## B-Nb2O5 (space group C2/c), Bi on Nb's site
DD-RSH-CAM results
remark: this charge state isn't settled
nearest-neighbour Bi–O distance, charge state +2: 1.97 Å
distance of the Bi atom from the lattice site, charge +2: 0.23 Å

## cubic scandium oxide, Bi-for-Sc substitution (BiSc), on the 8a site with 6 O neighbours at a mean 2.12 Å
HSE06 results
nearest-neighbour Bi–O distance, charge state +2: 2.08 Å
distance of the Bi atom from the lattice site, charge +2: 0.01 Å
nearest-neighbour Bi–O distance, charge state 0: 2.29 Å
distance of the Bi atom from the lattice site, charge 0: 0.01 Å
nearest-neighbour Bi–O distance, charge state -2: 2.28 Å
distance of the Bi atom from the lattice site, charge -2: 0.61 Å